First-principles data

DFT-r2SCAN run on FeCo₂Rh (C2/m) finished: magnetic moment = 1.89 μ_B/atom